Relaxed structures from a DFT study of Mg on Al's site next to Si on Al's site in Al2O3 (C2/m)

They can include metastable forms and reference structures, such as a clean host or a free molecule. Learned potentials proposed many of the starting structures, and made any amorphous part.

A periodic cell (Al74MgO114Si, charge -2), relaxed in HSEsol:
190
Lattice="1.3619 11.5756 -5.4215 -10.3569 5.7878 -5.4215 3.1357 7.2347 10.8429" pbc="T T T"
Al -8.343 14.578 -9.233
Al -8.227 17.62 -9.198
O -7.938 11.588 -7.547
O -7.933 14.473 -7.532
O -7.947 17.314 -7.457
Al -5.16 13.017 -7.037
Al -5.169 15.92 -7.025
O -4.232 11.566 -6.761
O -4.242 14.466 -6.771
Al -8.255 10.133 -6.424
Al -8.255 13.024 -6.407
Al -2.41 14.489 -6.431
Al -8.27 15.902 -6.388
O -6.406 10.161 -5.793
O -0.62 11.546 -5.802
O -6.43 13.029 -5.781
O -6.432 15.904 -5.756
O -6.434 18.814 -5.771
O -8.351 8.75 -5.175
O -2.561 10.114 -5.08
O -8.397 11.585 -5.074
O -2.63 12.992 -5.097
O -8.417 14.459 -5.054
O -2.639 15.922 -5.146
Al -6.584 5.787 -4.455
Al -6.591 8.689 -4.458
Al -0.699 10.174 -4.431
Al -6.588 11.572 -4.446
Al -0.894 13.046 -4.42
Al -6.59 14.471 -4.428
Al -6.591 17.358 -4.423
Al -6.604 20.259 -4.425
O -4.754 8.712 -4.139
O 1.131 10.271 -4.082
O -4.771 11.575 -4.093
O 0.825 13.08 -4.103
O -4.773 14.474 -4.087
O -4.771 17.363 -4.083
Al -3.873 7.239 -3.824
Al -3.814 10.14 -3.815
Al -3.848 13.027 -3.8
Al -3.804 15.915 -3.833
Si -9.536 8.356 -3.707
O -6.906 4.343 -3.313
O -6.74 7.235 -3.327
O -1.04 8.707 -3.311
O -6.928 10.13 -3.307
O -1.177 11.545 -3.295
O -6.914 13.019 -3.302
O -6.921 15.912 -3.292
O -6.909 18.81 -3.294
O -6.916 21.709 -3.291
O -1.287 14.374 -3.227
O -3.436 4.35 -2.153
O -3.48 7.242 -2.128
O -3.461 10.119 -2.105
O -3.496 13.004 -2.095
O -3.47 15.924 -2.112
O -3.459 18.823 -2.108
Al -0.669 2.89 -1.565
Al -0.666 5.809 -1.606
Al -6.513 7.236 -1.609
Al -0.667 8.689 -1.607
Al -6.551 10.128 -1.602
Al -0.671 11.578 -1.627
Al -6.527 13.019 -1.6
Al -0.68 14.456 -1.621
Al -6.517 15.916 -1.6
Al -0.677 17.381 -1.604
Al -6.517 18.816 -1.6
Al -6.515 21.713 -1.597
O 0.256 4.358 -1.314
O -5.599 5.787 -1.317
O 0.281 7.252 -1.326
O -5.607 8.696 -1.295
O 0.255 10.132 -1.3
O -5.61 11.566 -1.301
O 0.262 13.014 -1.289
O -5.598 14.465 -1.304
O 0.231 15.923 -1.309
O -5.595 17.366 -1.305
O -5.589 20.263 -1.311
Al -3.757 5.77 -0.979
Al -3.775 8.67 -0.982
Al -3.776 11.563 -0.979
Al 2.097 13.002 -0.967
Al -3.763 14.467 -0.995
Al -3.767 17.367 -0.994
Al -3.764 20.269 -0.981
O -2.008 2.808 -0.432
O -1.946 5.871 -0.405
O -1.943 8.687 -0.361
O -1.946 11.571 -0.361
O -1.954 14.462 -0.352
O -1.957 17.369 -0.355
O -7.811 10.138 -0.332
O -7.805 13.024 -0.345
O -3.934 7.255 0.356
O -3.923 10.129 0.369
O 1.946 11.57 0.403
O -3.925 13.015 0.366
O 1.935 14.468 0.413
O -3.927 15.917 0.353
O -3.928 18.819 0.361
O -3.918 21.709 0.36
Mg -2.033 4.282 1.01
Al -2.091 7.196 0.984
Al -2.092 10.113 0.977
Al -7.961 11.579 1.007
Al -2.104 13.01 0.978
Al -2.111 15.905 0.979
Al -2.113 18.805 0.982
O -0.239 7.126 1.327
O -6.138 8.685 1.333
O -0.263 10.085 1.326
O -6.136 11.582 1.324
O -0.279 12.999 1.334
O -6.137 14.48 1.31
O -0.285 15.899 1.317
O -6.131 17.396 1.31
O -0.288 18.797 1.305
O -6.121 20.324 1.317
O -0.006 4.063 1.411
Al 0.712 5.641 1.625
Al -5.197 7.234 1.608
Al 0.651 8.609 1.606
Al -5.205 10.132 1.609
Al 0.654 11.545 1.616
Al -5.205 13.033 1.603
Al 0.645 14.451 1.625
Al -5.211 15.936 1.587
Al 0.636 17.351 1.608
Al -5.21 18.86 1.603
O -2.394 8.678 2.108
O -2.408 11.559 2.111
O -2.417 14.457 2.107
O -2.422 17.354 2.108
O -2.421 20.251 2.105
O -2.455 5.867 2.157
O 1.063 5.787 3.337
O 1.064 8.67 3.306
O -4.802 10.133 3.305
O 1.066 11.569 3.312
O -4.778 13.029 3.283
O 1.061 14.467 3.318
O -4.778 15.928 3.261
O 1.045 17.348 3.294
O 1.017 20.242 3.28
O 0.99 2.944 3.415
Al -2.019 8.676 3.809
Al -2.008 11.564 3.807
Al -2.008 14.458 3.799
Al -2.016 17.352 3.805
O -1.082 7.241 4.133
O -1.074 10.119 4.098
O -6.944 11.58 4.099
O -1.072 13.012 4.084
O -6.927 14.471 4.111
O -1.081 15.906 4.08
Al 0.74 7.234 4.437
Al 0.75 10.122 4.433
Al -5.113 11.593 4.434
Al 0.746 13.022 4.443
Al -5.096 14.486 4.43
Al 0.739 15.921 4.449
Al 0.726 18.803 4.416
Al 0.695 4.365 4.48
O -3.278 11.55 5.046
O -3.273 14.465 5.034
O -3.305 8.678 5.052
O 2.56 10.128 5.068
O 2.56 13.032 5.064
O 2.566 15.922 5.066
O -5.231 12.98 5.72
O 0.568 5.792 5.804
O 0.582 8.684 5.788
O 0.593 11.57 5.779
O 0.577 14.472 5.789
Al 2.394 8.687 6.431
Al -3.466 10.132 6.403
Al 2.401 11.585 6.424
Al 2.404 14.497 6.412
O -1.637 10.121 6.715
O -1.614 13.004 6.685
Al -0.72 8.67 7.013
Al -0.701 11.566 7.007
O 2.095 13.045 7.53
O 2.083 7.241 7.559
O 2.099 10.137 7.553
Al 2.475 7.246 9.273

A periodic cell (Al150MgO228Si), relaxed in r2SCAN:
380
Lattice="-2.7301 11.64 10.9047 -11.8089 -11.64 0 1.8093 -4.365 16.3571" pbc="T T T"
Al -2.109 -1.454 0.989
O -6.178 -5.823 1.323
O -11.995 -10.098 1.362
Al -5.241 -4.364 1.611
O -8.328 -7.274 2.139
O -2.42 -2.905 2.13
O -2.381 -0.004 2.123
O -10.719 -8.753 3.236
O -10.737 -11.644 3.326
O -4.838 -4.362 3.317
O -4.839 -1.453 3.317
Al -7.919 -7.271 3.845
Al -7.935 -4.362 3.841
Al -2.028 -2.904 3.839
Al -2.019 0.007 3.838
Al -2.035 2.894 3.848
O -6.992 -5.814 4.13
O -6.997 -2.908 4.126
O -1.085 -1.452 4.132
O -1.063 1.452 4.144
Al -11.055 -10.218 4.479
Al -11.065 -7.25 4.471
Al -5.149 -5.815 4.458
Al -5.154 -2.907 4.453
Al -5.159 0.001 4.456
O -9.227 -10.179 5.074
O -9.232 -7.287 5.07
O -9.225 -4.366 5.092
O -3.322 -2.905 5.085
O -3.318 0.005 5.081
O -3.324 2.908 5.096
O -11.21 -11.642 5.825
O -11.214 -8.73 5.777
O -5.311 -7.27 5.816
O -11.214 -5.826 5.825
O -5.313 -4.361 5.815
O -5.313 -1.451 5.815
O -5.315 1.454 5.821
Al -9.374 -8.73 6.441
Al -3.48 -4.362 6.449
Al -3.479 -1.453 6.446
Al -3.483 1.458 6.448
Al -3.484 4.364 6.448
Al -9.378 -11.648 6.457
Al -9.383 -5.815 6.454
Al -9.384 -2.906 6.453
O -7.538 -8.73 6.771
O -7.544 -5.822 6.772
O -13.45 -4.368 6.786
O -7.544 -2.908 6.775
O -1.638 -1.456 6.775
O -7.549 0.003 6.78
O -1.634 1.455 6.774
O -1.633 4.362 6.767
Al -6.6 -7.274 7.064
Al -12.513 -5.821 7.07
Al -6.606 -4.364 7.061
Al -0.7 -2.911 7.067
Al -6.607 -1.452 7.062
Al -0.702 -0.002 7.068
Al -6.608 1.458 7.064
Al -0.695 2.908 7.054
O -9.7 -10.182 7.575
O -9.7 -7.28 7.576
O -3.8 -5.815 7.584
O -9.699 -4.364 7.587
O -3.797 -2.906 7.582
O -9.7 -1.453 7.589
O -3.792 0.001 7.582
O -3.795 2.91 7.587
O -3.795 5.817 7.589
O -12.1 -8.731 8.762
O -6.205 -7.274 8.771
O -12.103 -5.824 8.773
O -6.208 -4.365 8.769
O -12.103 -2.917 8.772
O -0.296 -2.909 8.774
O -6.21 -1.452 8.77
O -0.293 -0.002 8.772
O -6.209 1.457 8.771
O -6.209 4.366 8.771
Al -9.301 -10.185 9.287
Al -9.301 -7.277 9.288
Al -3.396 -5.816 9.292
Al -9.298 -4.365 9.295
Al -3.394 -2.907 9.29
Al -9.297 -1.454 9.295
Al -3.393 0.001 9.291
Al -9.304 1.458 9.299
Al -3.392 2.909 9.292
Al -3.393 5.818 9.294
Al -3.392 8.727 9.291
O -8.363 -11.638 9.582
O -8.361 -8.731 9.573
O -8.363 -5.822 9.576
O -2.456 -4.362 9.579
O -8.362 -2.909 9.582
O -2.454 -1.454 9.576
O -8.367 0.005 9.587
O -2.451 1.454 9.575
O -8.367 2.911 9.589
O -2.451 4.363 9.577
O -2.453 7.273 9.582
Al -6.519 -8.728 9.907
Al -12.421 -7.28 9.907
Al -6.521 -5.82 9.905
Al -12.422 -4.372 9.91
Al -6.519 -2.909 9.905
Al -12.421 -1.471 9.907
Al -0.613 -1.456 9.911
Al -6.519 0.002 9.907
Al -0.611 1.454 9.906
Al -6.519 2.912 9.906
Al -6.522 5.82 9.906
O -10.588 -13.097 10.544
O -10.589 -10.185 10.536
O -10.591 -7.276 10.537
O -4.691 -5.819 10.536
O -10.591 -4.364 10.542
O -4.69 -2.909 10.533
O -10.59 -1.452 10.543
O -4.689 0.001 10.533
O -10.61 1.473 10.548
O -4.688 2.912 10.535
O -4.688 5.822 10.537
O -4.684 8.73 10.538
O -6.68 -10.183 11.268
O -6.68 -7.275 11.266
O -12.581 -5.82 11.27
O -6.682 -4.366 11.265
O -12.579 -2.909 11.271
O -0.774 -2.91 11.272
O -6.679 -1.453 11.266
O -12.577 0.001 11.272
O -0.769 -0.002 11.267
O -6.677 1.457 11.267
O -0.773 2.909 11.265
O -6.677 4.368 11.267
O -6.679 7.277 11.27
Al -10.748 -11.642 11.906
Al -10.75 -8.73 11.901
Al -4.847 -7.276 11.898
Al -10.75 -5.822 11.904
Al -4.85 -4.367 11.897
Al -10.748 -2.913 11.905
Al 1.06 -2.911 11.905
Al -4.848 -1.454 11.901
Al -10.741 -0.006 11.908
Al -4.845 1.456 11.901
Al -10.726 2.907 11.925
Al -4.845 4.369 11.899
Al -4.845 7.277 11.9
O -8.903 -11.642 12.24
O -8.907 -8.725 12.222
O -3.008 -7.276 12.231
O -8.908 -5.817 12.227
O -3.011 -4.37 12.219
O -8.908 -2.908 12.23
O -3.009 -1.454 12.217
O -8.904 0.002 12.23
O -3.006 1.455 12.216
O -8.898 2.91 12.234
O -3.006 4.369 12.218
O -3.002 7.278 12.226
O -2.987 10.198 12.224
Al -7.974 -10.18 12.51
Al -7.97 -7.271 12.514
Al -2.069 -5.82 12.518
Al -7.969 -4.363 12.517
Al -2.077 -2.912 12.513
Al -7.965 -1.455 12.518
Al -13.851 -0.002 12.526
Al -2.067 0 12.51
Al -7.958 1.453 12.521
Al -2.072 2.911 12.512
Al -7.96 4.368 12.519
Al -2.066 5.82 12.518
Al -2.064 8.73 12.518
O -11.053 -10.185 13.032
O -5.166 -8.731 13.037
O -11.064 -7.275 13.036
O -5.169 -5.824 13.032
O -11.065 -4.365 13.039
O -5.17 -2.915 13.029
O -11.066 -1.454 13.041
O 0.76 -1.459 13.041
O -5.167 0.002 13.034
O -11.048 1.449 13.047
O -5.167 2.917 13.031
O -5.163 5.825 13.035
O -7.569 -10.177 14.219
O -7.56 -7.269 14.22
O -1.667 -5.82 14.226
O -7.567 -4.364 14.224
O -13.472 -2.91 14.225
O -1.69 -2.923 14.216
O -7.567 -1.455 14.226
O -1.646 -0.001 14.205
O -7.567 1.456 14.228
O -1.683 2.92 14.214
O -7.567 4.369 14.226
O -1.667 5.823 14.224
Al -10.679 -10.171 14.748
Al -4.76 -8.731 14.743
Al -10.667 -7.275 14.747
Al -4.77 -5.825 14.741
Al -10.663 -4.367 14.747
Al 1.141 -4.37 14.748
Al -4.766 -2.915 14.738
Al -10.659 -1.458 14.75
Al -4.753 0.001 14.744
Al -4.758 2.917 14.74
Al -4.761 5.827 14.743
Al -10.674 -13.107 14.756
Al -10.644 1.451 14.753
O -9.714 -8.724 15.023
O -3.826 -7.277 15.033
O -9.723 -5.821 15.029
O -3.835 -4.375 15.029
O -9.723 -2.912 15.033
O -3.832 -1.465 15.01
O -9.718 -0.006 15.04
O -3.827 1.464 15.011
O -9.717 2.912 15.035
O -3.827 4.375 15.03
O -3.822 7.281 15.033
O -9.717 -14.562 15.056
O -9.744 -11.637 15.067
Al -7.901 -11.601 15.349
Al -7.884 -8.715 15.355
Al -1.983 -7.273 15.361
Al -7.885 -5.817 15.36
Al -1.994 -4.362 15.359
Al -7.882 -2.91 15.362
Al -13.787 -1.468 15.367
Al -1.984 -1.445 15.357
Al -7.874 -0.001 15.365
Al -1.975 1.448 15.365
Al -7.874 2.912 15.364
Al -1.983 4.36 15.362
Al -1.98 7.27 15.363
O -6.078 -11.666 15.999
O -6.053 -8.736 15.991
O -11.956 -7.254 15.992
O -6.057 -5.825 15.993
O -11.954 -4.358 15.993
O -0.139 -4.373 16.002
O -6.056 -2.913 15.993
O -0.162 -1.563 15.957
O -11.953 -1.452 15.995
O -6.05 0.001 15.994
O -0.157 1.545 15.955
O -6.051 2.916 15.992
O -6.053 5.828 15.992
O -2.231 -0.005 16.649
O -8.034 -10.189 16.716
O -8.043 -7.278 16.721
O -2.139 -5.824 16.725
O -8.044 -4.366 16.721
O -2.169 -2.942 16.716
O -8.042 -1.454 16.724
O -8.04 1.457 16.722
O -2.154 2.935 16.716
O -2.14 5.832 16.722
O -2.136 8.734 16.725
O -8.089 -13.122 16.848
Al -0.359 -2.896 17.344
Al -6.205 -10.183 17.355
Al -6.215 -7.273 17.354
Al -12.112 -5.82 17.35
Al -6.215 -4.365 17.355
Al -12.11 -2.913 17.357
Al -6.212 -1.455 17.357
Mg -0.325 -0.007 17.37
Al -6.207 1.458 17.357
Al -0.314 2.901 17.356
Al -6.207 4.368 17.356
O -10.114 -11.735 17.747
O -10.255 -8.751 17.682
O -4.374 -7.277 17.682
O -10.267 -5.819 17.679
O -4.381 -4.37 17.685
O -10.269 -2.908 17.684
O -4.383 -1.459 17.689
O -10.27 0.003 17.683
O -4.378 1.463 17.689
O -4.372 4.369 17.686
O -4.37 7.277 17.682
Si -9.305 -13.105 17.998
Al -9.298 -10.186 17.985
Al -9.339 -7.28 17.968
Al -3.436 -5.82 17.966
Al -9.332 -4.365 17.972
Al -3.444 -2.91 17.973
Al -9.331 -1.454 17.974
Al -3.434 0 17.95
Al -9.327 1.456 17.972
Al -3.428 2.912 17.971
Al -3.43 5.821 17.97
O -6.532 -8.734 18.49
O -6.534 -5.822 18.49
O -12.425 -4.362 18.49
O -6.537 -2.912 18.493
O -0.671 -1.581 18.546
O -12.424 -1.456 18.494
O -6.536 0.002 18.493
O -0.652 1.562 18.544
O -6.533 2.915 18.491
O -0.607 4.383 18.487
O -8.922 -10.181 19.693
O -8.93 -7.273 19.677
O -8.933 -4.363 19.681
O -3.054 -2.918 19.682
O -8.939 -1.453 19.685
O -3.041 -0.001 19.67
O -8.935 1.455 19.679
O -3.049 2.918 19.684
O -3.03 5.823 19.679
Al -12.026 -7.28 20.194
Al -6.13 -5.82 20.197
Al -12.029 -4.369 20.198
Al -6.129 -2.91 20.2
Al -12.027 -1.457 20.203
Al -6.128 0.001 20.199
Al -0.216 1.468 20.206
Al -6.123 2.913 20.198
O -11.075 -8.721 20.518
O -11.089 -5.821 20.491
O -5.195 -4.367 20.491
O -11.092 -2.913 20.493
O -5.195 -1.455 20.493
O 0.728 -0.008 20.462
O -5.192 1.456 20.492
O -5.191 4.37 20.491
Al -9.246 -8.717 20.821
Al -9.25 -5.818 20.813
Al -9.252 -2.91 20.818
Al -3.348 -1.454 20.805
Al -9.253 0.002 20.818
Al -3.345 1.454 20.804
Al -3.348 4.366 20.814
Al -3.345 7.276 20.815
O -7.419 -5.82 21.448
O -7.419 2.911 21.444
O -1.513 4.363 21.444
O -1.511 7.275 21.448
O -7.422 -2.909 21.451
O -7.422 0 21.45
O -1.512 1.451 21.454
O -9.403 -7.274 22.182
O -9.408 -4.367 22.177
O -9.414 -1.455 22.188
O -3.506 -0.002 22.174
O -3.505 2.909 22.18
O -3.504 5.821 22.178
Al -7.579 -4.363 22.81
Al -7.581 -1.454 22.809
Al -7.579 1.455 22.807
Al -1.675 2.906 22.806
Al -1.672 5.817 22.806
O -11.639 -5.825 23.136
O -11.633 -2.912 23.149
O -5.742 -1.454 23.14
O -5.741 1.454 23.139
Al -10.701 -7.279 23.422
Al -10.701 -4.372 23.419
Al -10.701 -1.456 23.445
Al -4.798 0 23.419
Al -4.8 2.909 23.421
O -7.906 -0.001 23.949
O -1.987 4.363 23.943
O -1.982 7.274 23.945
O -7.904 -2.907 23.951
O -10.291 -4.378 25.128
O -4.402 2.909 25.13
O -10.335 -1.453 25.176
Al -7.5 -0.004 25.656
O -6.561 1.45 25.944
O -0.643 5.817 25.937
Al -10.618 -2.947 26.258

A periodic cell (Al150MgO228Si, charge -2), relaxed in r2SCAN:
380
Lattice="-2.7301 11.64 10.9047 -11.8089 -11.64 0 1.8093 -4.365 16.3571" pbc="T T T"
Al -2.073 -1.406 0.995
O -6.166 -5.807 1.325
Al -11.036 -11.383 1.649
Al -5.234 -4.354 1.61
Si -10.993 -9.057 1.731
O -8.327 -7.277 2.129
O -2.41 -2.887 2.124
O -2.546 -0.034 2.144
O -4.839 -4.365 3.32
O -4.862 -1.465 3.326
O -10.754 -11.686 3.402
O -10.817 -8.686 3.441
Al -7.954 -7.278 3.844
Al -7.944 -4.374 3.838
Al -2.035 -2.901 3.835
Al -2.041 0.002 3.82
Al -2.052 2.895 3.832
O -7.003 -5.825 4.131
O -7.005 -2.921 4.132
O -1.111 -1.454 4.153
O -1.105 1.444 4.167
Al -11.065 -10.207 4.482
Al -11.105 -7.253 4.504
Al -5.161 -5.821 4.453
Al -5.163 -2.912 4.455
Al -5.166 -0.006 4.459
O -9.217 -10.187 5.1
O -9.228 -7.269 5.114
O -9.229 -4.367 5.095
O -3.329 -2.913 5.085
O -3.334 -0.003 5.088
O -3.339 2.908 5.106
O -5.314 -7.271 5.818
O -11.226 -5.82 5.845
O -5.317 -4.367 5.816
O -5.319 -1.461 5.819
O -5.322 1.451 5.827
O -11.213 -11.645 5.867
O -11.22 -8.732 5.882
Al -3.483 -4.363 6.443
Al -9.386 -2.916 6.449
Al -3.484 -1.451 6.441
Al -3.493 1.459 6.446
Al -3.492 4.365 6.449
Al -9.384 -11.649 6.46
Al -9.392 -8.733 6.46
Al -9.384 -5.828 6.457
O -7.543 -8.735 6.788
O -7.541 -5.821 6.783
O -13.457 -4.362 6.791
O -7.543 -2.912 6.778
O -1.647 -1.456 6.788
O -7.543 -0.001 6.776
O -1.658 1.455 6.8
O -1.653 4.368 6.796
Al -6.608 -7.279 7.064
Al -12.524 -5.818 7.082
Al -6.605 -4.367 7.064
Al -0.705 -2.91 7.066
Al -6.607 -1.456 7.065
Al -0.714 0.003 7.077
Al -6.609 1.456 7.067
Al -0.719 2.909 7.086
O -9.683 -10.192 7.6
O -9.691 -7.274 7.603
O -3.801 -5.817 7.581
O -9.695 -4.368 7.59
O -3.8 -2.91 7.58
O -9.689 -1.459 7.58
O -3.804 -0.002 7.585
O -3.808 2.913 7.594
O -3.805 5.823 7.59
O -12.117 -8.726 8.789
O -6.206 -7.278 8.773
O -12.111 -5.816 8.785
O -6.199 -4.369 8.77
O -12.103 -2.908 8.774
O -0.3 -2.909 8.773
O -6.195 -1.457 8.768
O -0.304 0.002 8.781
O -6.195 1.458 8.771
O -6.195 4.374 8.771
Al -9.296 -10.19 9.304
Al -9.296 -7.277 9.306
Al -3.398 -5.814 9.287
Al -9.297 -4.365 9.297
Al -3.395 -2.907 9.285
Al -9.284 -1.458 9.287
Al -3.397 0.002 9.289
Al -9.277 1.455 9.273
Al -3.395 2.913 9.295
Al -3.391 5.827 9.292
Al -3.389 8.739 9.29
O -8.358 -11.647 9.587
O -8.359 -8.733 9.591
O -8.358 -5.82 9.587
O -2.456 -4.362 9.573
O -8.347 -2.916 9.574
O -2.457 -1.453 9.576
O -8.34 -0.003 9.558
O -2.459 1.456 9.582
O -8.339 2.912 9.557
O -2.458 4.369 9.585
O -2.453 7.279 9.578
Al -6.52 -8.735 9.908
Al -12.427 -7.268 9.921
Al -6.519 -5.823 9.907
Al -12.425 -4.35 9.921
Al -6.512 -2.911 9.903
Al -0.613 -1.453 9.912
Al -12.415 -1.435 9.911
Al -6.513 0.003 9.905
Al -0.616 1.457 9.917
Al -6.511 2.918 9.907
Al -6.508 5.834 9.908
O -10.596 -13.095 10.543
O -10.595 -10.181 10.541
O -10.593 -7.273 10.546
O -4.691 -5.823 10.533
O -10.586 -4.369 10.543
O -4.687 -2.914 10.53
O -10.558 -1.481 10.533
O -4.69 0.004 10.534
O -10.547 1.445 10.514
O -4.687 2.92 10.539
O -4.679 5.835 10.539
O -4.675 8.738 10.537
O -12.525 -0.042 11.21
O -6.677 -10.188 11.269
O -6.679 -7.278 11.269
O -12.582 -5.812 11.277
O -6.677 -4.371 11.267
O -12.575 -2.907 11.273
O -0.779 -2.908 11.27
O -6.668 -1.463 11.262
O -0.776 0.003 11.271
O -6.678 1.463 11.268
O -0.779 2.917 11.278
O -6.666 4.385 11.265
O -6.67 7.285 11.27
Al -10.756 -11.643 11.921
Al -10.753 -8.729 11.908
Al -4.85 -7.279 11.898
Al -10.75 -5.817 11.907
Al -4.851 -4.368 11.896
Al -10.745 -2.905 11.899
Al 1.053 -2.908 11.923
Al -4.85 -1.449 11.9
Al -10.727 -0.002 11.88
Al -4.855 1.469 11.904
Al -10.741 2.911 11.875
Al -4.841 4.389 11.9
Al -4.828 7.309 11.897
O -8.912 -11.637 12.214
O -8.907 -8.729 12.224
O -3.013 -7.277 12.219
O -8.904 -5.826 12.23
O -3.016 -4.368 12.204
O -8.896 -2.921 12.229
O -3.015 -1.445 12.204
O -8.874 -0.024 12.197
O -3.016 1.476 12.211
O -8.882 2.934 12.198
O -3.004 4.399 12.224
O -2.989 7.336 12.23
O -2.96 10.324 12.248
Al -7.973 -10.187 12.515
Al -7.968 -7.28 12.523
Al -2.078 -5.819 12.507
Al -7.965 -4.374 12.52
Al -2.087 -2.906 12.503
Al -7.955 -1.468 12.516
Al -2.084 0.015 12.501
Al -7.992 1.457 12.509
Al -2.08 2.933 12.52
Al -7.959 4.378 12.512
Al -2.071 5.866 12.521
Al -2.072 8.836 12.518
O -11.06 -10.178 13.033
O -5.163 -8.733 13.032
O -11.063 -7.271 13.04
O -5.169 -5.826 13.029
O -11.055 -4.364 13.039
O -5.169 -2.913 13.026
O -11.043 -1.455 13.036
O -5.168 0.009 13.032
O -10.887 1.448 13.021
O -5.166 2.934 13.032
O -5.152 5.846 13.033
O 0.757 -1.457 13.052
O -7.563 -10.181 14.215
O -7.559 -7.277 14.226
O -1.686 -5.828 14.207
O -7.563 -4.371 14.227
O -13.478 -2.909 14.232
O -1.721 -2.921 14.201
O -7.563 -1.46 14.226
O -1.674 0.017 14.189
O -7.584 1.457 14.22
O -1.69 2.926 14.219
O -7.567 4.37 14.224
O -1.672 5.828 14.228
Al -10.669 -10.173 14.747
Al -4.758 -8.733 14.741
Al -10.663 -7.275 14.748
Al -4.772 -5.832 14.74
Al -10.661 -4.364 14.746
Al -4.766 -2.914 14.737
Al -10.672 -1.456 14.749
Al -4.757 0.011 14.744
Al -10.652 1.451 14.745
Al -4.763 2.925 14.741
Al -4.762 5.833 14.743
Al -10.672 -13.104 14.787
Al 1.143 -4.356 14.777
O -9.702 -14.553 15.038
O -9.738 -11.63 15.034
O -9.711 -8.72 15.019
O -3.826 -7.28 15.024
O -9.721 -5.818 15.03
O -3.846 -4.378 15.019
O -9.723 -2.91 15.035
O -3.844 -1.456 15.003
O -3.835 1.474 15.012
O -3.831 4.381 15.035
O -3.827 7.285 15.04
O -9.724 -0.011 15.055
O -9.73 2.919 15.052
Al -7.876 -11.647 15.343
Al -1.998 -4.37 15.343
Al -1.992 -1.431 15.341
Al -7.883 -8.74 15.37
Al -1.979 -7.26 15.368
Al -7.885 -5.829 15.366
Al -7.883 -2.914 15.363
Al -13.803 -1.468 15.376
Al -7.885 -0.002 15.359
Al -1.973 1.444 15.373
Al -7.891 2.912 15.358
Al -1.981 4.361 15.367
Al -1.98 7.277 15.358
O -0.218 -1.538 15.919
O -6.002 -11.601 15.978
O -6.042 -8.722 15.989
O -11.95 -7.26 15.991
O -6.057 -5.827 15.994
O -11.952 -4.367 15.994
O -0.193 -4.398 15.967
O -6.054 -2.915 15.992
O -11.947 -1.473 16.016
O -6.056 0.005 15.99
O -0.151 1.538 15.95
O -6.059 2.916 15.989
O -6.057 5.825 15.99
O -7.955 -13.032 16.593
O -2.23 0.011 16.636
O -8.018 -10.18 16.71
O -8.043 -7.286 16.722
O -2.153 -5.84 16.703
O -8.042 -4.373 16.722
O -2.215 -2.941 16.692
O -8.039 -1.462 16.723
O -8.044 1.456 16.723
O -2.15 2.934 16.718
O -2.138 5.824 16.725
O -2.139 8.723 16.733
Al -6.199 -10.192 17.337
Al -12.105 -5.837 17.349
Al -6.21 -7.281 17.353
Al -6.21 -4.371 17.354
Al -12.107 -2.918 17.357
Al -0.464 -2.885 17.373
Al -6.208 -1.454 17.354
Mg -0.242 -0.059 17.377
Al -6.207 1.455 17.353
Al -0.293 2.866 17.356
Al -6.212 4.365 17.35
O -10.236 -8.84 17.688
O -4.369 -7.269 17.684
O -10.259 -5.863 17.679
O -4.38 -4.373 17.688
O -10.263 -2.934 17.685
O 1.269 -2.858 17.681
O -4.382 -1.449 17.691
O -10.269 -0.013 17.691
O -4.375 1.457 17.691
O -4.375 4.365 17.684
O -4.373 7.274 17.684
O -10.003 -11.919 17.774
Al -9.282 -10.334 17.988
Al -9.343 -7.349 17.966
Al -3.417 -5.815 17.966
Al -9.334 -4.4 17.968
Al -3.451 -2.907 17.98
Al -9.334 -1.472 17.966
Al -3.405 -0.001 17.953
Al -9.338 1.447 17.969
Al -3.426 2.907 17.968
Al -3.432 5.818 17.966
O -6.521 -8.736 18.487
O -6.534 -5.827 18.489
O -12.418 -4.377 18.49
O -6.528 -2.914 18.489
O -12.421 -1.469 18.502
O -6.537 0.002 18.489
O -0.654 1.534 18.536
O -6.534 2.914 18.489
O -0.593 4.362 18.484
O -0.843 -1.55 18.573
O -8.932 -10.189 19.711
O -8.939 -7.288 19.677
O -8.933 -4.378 19.675
O -3.091 -2.923 19.695
O -8.932 -1.464 19.673
O -3.065 0.011 19.683
O -8.936 1.451 19.677
O -3.052 2.921 19.683
O -3.032 5.823 19.675
Al -12.027 -7.283 20.194
Al -6.13 -5.83 20.193
Al -12.03 -4.372 20.2
Al -6.121 -2.914 20.195
Al -12.029 -1.462 20.207
Al -6.123 0.003 20.192
Al -0.238 1.469 20.204
Al -6.127 2.916 20.194
O -11.089 -8.726 20.524
O -11.091 -5.825 20.49
O -5.202 -4.377 20.496
O -11.088 -2.918 20.486
O -5.199 -1.454 20.495
O 0.674 0.004 20.506
O -5.199 1.462 20.493
O -5.193 4.373 20.485
Al -9.254 -8.734 20.815
Al -9.252 -5.831 20.81
Al -9.246 -2.919 20.806
Al -3.351 -1.452 20.807
Al -9.247 -0.008 20.808
Al -3.353 1.459 20.81
Al -3.348 4.369 20.814
Al -3.343 7.277 20.813
O -7.42 -5.829 21.442
O -7.418 -2.915 21.437
O -7.418 0 21.438
O -7.421 2.91 21.44
O -1.517 4.368 21.441
O -1.517 7.274 21.445
O -1.529 1.465 21.459
O -9.407 -7.275 22.183
O -9.406 -4.368 22.169
O -9.405 -1.457 22.161
O -3.512 0.005 22.179
O -3.512 2.92 22.179
O -3.508 5.825 22.173
Al -7.575 -4.369 22.8
Al -7.574 -1.456 22.8
Al -7.575 1.453 22.802
Al -1.679 2.911 22.806
Al -1.674 5.825 22.815
O -11.641 -5.82 23.127
O -11.643 -2.914 23.113
O -5.733 -1.452 23.133
O -5.735 1.46 23.134
Al -10.704 -7.273 23.427
Al -10.702 -4.364 23.414
Al -10.708 -1.457 23.398
Al -4.798 0.004 23.424
Al -4.799 2.915 23.426
O -7.874 -2.912 23.926
O -7.877 0.002 23.933
O -1.99 4.367 23.94
O -1.983 7.277 23.956
O -10.27 -4.362 25.103
O -10.264 -1.451 25.075
O -4.389 2.921 25.13
Al -7.466 0.006 25.639
O -6.532 1.464 25.925
O -0.64 5.822 25.925
Al -10.584 -2.895 26.258
